| Formula | Space group | Method | n(E ⊥ c) at 589 nm | Refractive index at 589 nm for light polarized along c |
|---|---|---|---|---|
| Sr₈Bi₄OF₂ | #139 | r2SCAN+rVV10 shifted to the HSE06 gap | 3.40 | 3.24 |